Calculated properties

According to r²SCAN+rVV10, monoclinic copper cadmium bromide CuCdBr<sub>4</sub> [P2<sub>1</sub>/c, monoclinic] has a hole density-of-states effective mass of 3.6 mₑ, a N<sub>V</sub> (300 K) of 1.7e+20 per cm³ and a splitting between the top valence band and the next same-spin band of 0.00 eV.
At the r²SCAN+rVV10 level, monoclinic Br3 Ca1 H4 N1 [P2<sub>1</sub>, monoclinic] shows a hole density-of-states effective mass of 2.7 mₑ, a N<sub>V</sub> (300 K) of 1.1e+20 per cm³ and an energy offset between the first and second valence bands of 0.01 eV.
At the r²SCAN+rVV10 level, monoclinic manganese platinum selenide MnPt<sub>2</sub>Se<sub>6</sub> [C2/m, monoclinic] shows a hole density-of-states effective mass of 2.9 mₑ, a N<sub>V</sub> (300 K) of 1.2e+20 per cm³ and a splitting between the top valence band and the next same-spin band of 0.13 eV.
At the r²SCAN+rVV10 level, ScPSe2S2 [P-1] shows a hole density-of-states effective mass of 2.9 mₑ, a N<sub>V</sub> (300 K) of 1.2e+20 per cm³ and an energy offset between the first and second valence bands of 0.33 eV.
According to r²SCAN+rVV10, triclinic silver palladium chloride AgPdCl<sub>4</sub> [P-1, triclinic] has a hole density-of-states effective mass of 5.1 mₑ, a N<sub>V</sub> (300 K) of 2.9e+20 per cm³ and a splitting between the top valence band and the next same-spin band of 0.04 eV.
According to r²SCAN+rVV10, monoclinic I2 Lu1 O2 Sc1 [C2/m, monoclinic] has a hole density-of-states effective mass of 3.4 mₑ, a N<sub>V</sub> (300 K) of 1.6e+20 per cm³ and an energy offset between the first and second valence bands of 0.00 eV.
At the r²SCAN+rVV10 level, monoclinic strontium tin iodide SrSnI<sub>4</sub> [C2/m, monoclinic] shows a hole density-of-states effective mass of 2.4 mₑ, a N<sub>V</sub> (300 K) of 9.2e+19 per cm³ and an energy offset between the first and second valence bands of 0.85 eV.
According to r²SCAN+rVV10, triclinic bismuth selenide BiSe<sub>2</sub> [P1, triclinic] has a hole density-of-states effective mass of 1.6 mₑ, a N<sub>V</sub> (300 K) of 5e+19 per cm³ and an energy offset between the first and second valence bands of 0.27 eV.
According to r²SCAN+U+rVV10, monoclinic Cr1 F6 Hg3 O2 [C2/m, monoclinic] has a hole density-of-states effective mass of 9.3 mₑ, a N<sub>V</sub> (300 K) of 7.1e+20 per cm³ and a splitting between the top valence band and the next same-spin band of 0.05 eV.
At the r²SCAN+rVV10 level, PbLaO2(NO3) [Cm] shows a hole density-of-states effective mass of 2.9 mₑ, a N<sub>V</sub> (300 K) of 1.3e+20 per cm³ and an energy offset between the first and second valence bands of 0.74 eV.
At the r²SCAN+rVV10 level, AuAlTe2 [P-1] shows a hole density-of-states effective mass of 1.5 mₑ, a N<sub>V</sub> (300 K) of 4.5e+19 per cm³ and an energy offset between the first and second valence bands of 0.09 eV.
According to r²SCAN+rVV10, GeAs2 [Pbam] has a hole density-of-states effective mass of 0.83 mₑ, a N<sub>V</sub> (300 K) of 1.9e+19 per cm³ and an energy offset between the first and second valence bands of 0.00 eV.
According to r²SCAN+rVV10, monoclinic Ag1 Br4 Sb1 [C2/c, monoclinic] has a hole density-of-states effective mass of 0.81 mₑ, a N<sub>V</sub> (300 K) of 1.8e+19 per cm³ and an energy offset between the first and second valence bands of 0.14 eV.
According to r²SCAN+rVV10, orthorhombic C<sub>12</sub>H<sub>12</sub>NaO<sub>12</sub>Sm [C222<sub>1</sub>, orthorhombic] has a hole density-of-states effective mass of 5.5 mₑ, a N<sub>V</sub> (300 K) of 3.2e+20 per cm³ and an energy offset between the first and second valence bands of 0.24 eV.
According to r²SCAN+rVV10, C12H14CdCl4N2 [P21/c] has a hole density-of-states effective mass of 14 mₑ, a N<sub>V</sub> (300 K) of 1.3e+21 per cm³ and an energy offset between the first and second valence bands of 0.00 eV.
According to r²SCAN+rVV10, orthorhombic Lu(HSeO<sub>3</sub>)(SeO<sub>3</sub>)·2H<sub>2</sub>O [P2<sub>1</sub>2<sub>1</sub>2<sub>1</sub>, orthorhombic] has a hole density-of-states effective mass of 6.7 mₑ, a N<sub>V</sub> (300 K) of 4.3e+20 per cm³ and an energy offset between the first and second valence bands of 0.00 eV.
According to r²SCAN+rVV10, orthorhombic samarium bromide SmBr<sub>3</sub> [Cmcm, orthorhombic] has a hole density-of-states effective mass of 1.7 mₑ, a N<sub>V</sub> (300 K) of 5.4e+19 per cm³ and an energy offset between the first and second valence bands of 0.22 eV.
According to r²SCAN+rVV10, triclinic Br1 Cl8 Pu2 [P-1, triclinic] has a hole density-of-states effective mass of 9.2 mₑ, a N<sub>V</sub> (300 K) of 7e+20 per cm³ and a splitting between the top valence band and the next same-spin band of 0.00 eV.
According to r²SCAN+U+rVV10, monoclinic indium titanium iodide InTiI<sub>4</sub> [C2/m, monoclinic] has a hole density-of-states effective mass of 0.66 mₑ, a N<sub>V</sub> (300 K) of 1.3e+19 per cm³ and a splitting between the top valence band and the next same-spin band of 0.81 eV.
At the r²SCAN+rVV10 level, triclinic AgC<sub>3</sub>O<sub>2</sub>N<sub>4</sub>H<sub>3</sub> [P-1, triclinic] shows a hole density-of-states effective mass of 18 mₑ, a N<sub>V</sub> (300 K) of 1.9e+21 per cm³ and an energy offset between the first and second valence bands of 0.35 eV.
According to r²SCAN+rVV10, orthorhombic bismuth gold oxide BiAuO<sub>3</sub> [Pnma, orthorhombic] has a hole density-of-states effective mass of 16 mₑ, a N<sub>V</sub> (300 K) of 1.7e+21 per cm³ and an energy offset between the first and second valence bands of 0.00 eV.
According to r²SCAN+rVV10, C12H18AgN5O3S [Pmn2_1, orthorhombic] has a hole density-of-states effective mass of 8.3 mₑ, a N<sub>V</sub> (300 K) of 6e+20 per cm³ and an energy offset between the first and second valence bands of 0.00 eV.
At the DFT (r2SCAN) level, InGeTaS5 [P-1] shows a hole density-of-states effective mass of 1.7 mₑ, a N<sub>V</sub> (300 K) of 5.4e+19 per cm³ and an energy offset between the first and second valence bands of 0.44 eV.
According to r²SCAN+rVV10, monoclinic lead gallium chloride PbGaCl<sub>3</sub> [C2/m, monoclinic] has a hole density-of-states effective mass of 3.7 mₑ, a N<sub>V</sub> (300 K) of 1.8e+20 per cm³ and an energy offset between the first and second valence bands of 0.25 eV.
At the r²SCAN+rVV10 level, triclinic C<sub>16</sub>H<sub>22</sub>CdN<sub>4</sub>O<sub>8</sub> [P-1, triclinic] shows a hole density-of-states effective mass of 4.0 mₑ, a N<sub>V</sub> (300 K) of 2e+20 per cm³ and an energy offset between the first and second valence bands of 0.19 eV.
According to r²SCAN+rVV10, Zn2(O2)F4 [C2/m] has a hole density-of-states effective mass of 12 mₑ, a N<sub>V</sub> (300 K) of 1.1e+21 per cm³ and a splitting between the top valence band and the next same-spin band of 0.18 eV.
According to r²SCAN+rVV10, monoclinic yttrium uranium selenide YUSe<sub>4</sub> [C2/m, monoclinic] has a hole density-of-states effective mass of 2.0 mₑ, a N<sub>V</sub> (300 K) of 7e+19 per cm³ and a splitting between the top valence band and the next same-spin band of 0.06 eV.
According to r²SCAN+rVV10, monoclinic C<sub>4</sub>H<sub>6</sub>FO<sub>6</sub>Tb [C2/m, monoclinic] has a hole density-of-states effective mass of 10 mₑ, a N<sub>V</sub> (300 K) of 8.5e+20 per cm³ and an energy offset between the first and second valence bands of 0.00 eV.
At the r²SCAN+rVV10 level, GaSb3Se6 [Cmc21] shows a hole density-of-states effective mass of 1.7 mₑ, a N<sub>V</sub> (300 K) of 5.6e+19 per cm³ and an energy offset between the first and second valence bands of 0.06 eV.
At the r²SCAN+rVV10 level, orthorhombic Au2 Ge1 S3 [Cmc2<sub>1</sub>, orthorhombic] shows a hole density-of-states effective mass of 0.69 mₑ, a N<sub>V</sub> (300 K) of 1.4e+19 per cm³ and an energy offset between the first and second valence bands of 0.70 eV.
According to r²SCAN+rVV10, artroeite (PbAl(OH)<sub>2</sub>F<sub>3</sub>) has a hole density-of-states effective mass of 5.7 mₑ, a N<sub>V</sub> (300 K) of 3.4e+20 per cm³ and an energy offset between the first and second valence bands of 0.15 eV.
According to r²SCAN+rVV10, monoclinic F1 Ge1 O3 P1 [P2<sub>1</sub>/c, monoclinic] has a hole density-of-states effective mass of 2.7 mₑ, a N<sub>V</sub> (300 K) of 1.1e+20 per cm³ and an energy offset between the first and second valence bands of 0.07 eV.